Crystal, Symmetry, Method, Formation energy [eV/atom]
KPt4B4, I4/m, r²SCAN, -0.3
Au2HgSiTe4, "I-4, tetragonal", r²SCAN+rVV10, 0.0
NiNaO2, "Cmcm, orthorhombic", r²SCAN+U, -1.3
MnCu2KO6, "Cmcm, orthorhombic", r²SCAN+U, -1.2
FeCoBeSi, P4/nmm, GGA-PBE, -0.5
Ta2I7Br, "Cm, monoclinic", r²SCAN+rVV10, -0.6
Pt2RbS3, "R-3m, rhombohedral", r²SCAN, -0.8
YCoSi, Pnma, r²SCAN, -0.7